Calculated properties

Y3AlSe6(221) [Cmc21] was studied in r²SCAN+rVV10, where its γ_surf equals 0.65 J/m2. Bi12MnTa3O28 [P1] was studied in r2SCAN meta-GGA (remark: the magnetic order is undecided), where its largest atom-resolved magnetic moment equals 2.50 μ_B, its saturation magnetic polarisation Js equals 0.04 T and its energy of the lowest non-ferromagnetic order relative to the ferromagnetic state equals 0.0 meV per magnetic atom. The (010) surface of SrPdCd4 [Cmcm] was studied in r2SCAN meta-GGA, where its work function Φ equals 3.65 eV. YO(NO3) [Pcca] was studied in r²SCAN+D4, where its density ρ equals 4.02 g/cm^3 and its energy relative to the most stable decomposition products equals -18 meV/atom. The (001) surface of ZrGe2 [Cmcm] was studied in r2SCAN meta-GGA, where its work function Φ equals 4.24 eV. Within r²SCAN+U+rVV10, Cs2NiO2 [I4/mmm] is found to have a ΔHf of -1.26 eV per atom. Ca3SnSe4 [R-3m] was studied in G0W0 from r²SCAN (with r²SCAN's spin-orbit coupling added), where its calculated lowest direct energy gap at the G0W0 level including spin–orbit interaction equals 2.42 eV and its calculated difference between the direct and fundamental band gaps (G0W0+SOC) equals 0.00 eV. ordered Ba0.0625Sr0.9375O(100) [Im-3m] was studied in r²SCAN+rVV10, where its IE (semilocal DFT) equals 3.85 eV and its electron affinity (semilocal DFT) equals 0.36 eV. Within r²SCAN+U, Cu2NiSiO5(001) [C2/m] is found to have a γ_surf of 0.79 J/m2. Within r2SCAN meta-GGA, Ti3Pd [P4/mmm] (spin-restricted) is found to have a density ρ of 6.49 g/cm^3, a cohesive energy per atom of 4.76 eV per atom and a N(EF) of 1.505 per eV per atom. Within r²SCAN+rVV10, BiAsTe3(20-1) [P21/m] (remark: may be polar) is found to have a γ_surf of 0.28 J/m2. BaSrBiInO6 [F-43m] was studied in B3LYP, where its ΔHf equals -1.95 eV per atom. Within r²SCAN+rVV10, NH3BH3 [Cmc21] is found to have a ΔHf of -0.31 eV per atom. The (01-12) surface of BaCoO2 [P3121] was studied in r²SCAN+U (remark: with the H2O split), where its adsorption energy of H2O at a cation site equals -2.20 eV. La2In(11-20) [P-6m2] was studied in r2SCAN meta-GGA, where its work function Φ equals 3.23 eV. The (115) surface of Cu15ZnAl4 [P4/mmm] was studied in r2SCAN meta-GGA, where its γ_surf equals 1.47 J/m2. Ta5Nb2(105) [I4/mmm] was studied in r2SCAN meta-GGA, where its γ_surf equals 2.60 J/m2. Within r²SCAN+rVV10, La3Si2O(111) [C2/c] is found to have a work function Φ of 2.54 eV. Within r²SCAN, harmonic, Sc2TiN3 [C2/m] (element: Ti) is found to have a one-dimensional root-mean-square displacement of titanium at 298 K from r2SCAN of 0.059 Å. Within r²SCAN (on a learned potential's structures, which DFT didn't relax again where its forces were small, with any size correction from that potential's own relaxations), Sm3AlO6 [R-3] is found to have an interstitial Cu migration barrier along the lowest-energy path of 1.513 eV. Within r2SCAN meta-GGA, Ca2ThHf6O16 [R-3] is found to have a density ρ of 8.60 g/cm^3, an energy relative to the most stable decomposition products of 42 meV/atom and a cohesive energy per atom of 7.50 eV per atom. Within r2SCAN meta-GGA, Ti2TaC3 [Pnma] is found to have a bulk modulus B of 291 GPa. Within r2SCAN meta-GGA, interstitial F in Sc4HfN4 [R-3m] is found to have a binding energy of a single interstitial F atom of 5.37 eV, a volume occupied by a single inserted F atom of -0.9 Å3 and a change in total magnetic moment of the cell on adding one F atom of 0.00 μ_B. Within HSE06 hybrid DFT, BiMoO4 [P2/c] is found to have a calculated Eg^dir of 1.61 eV.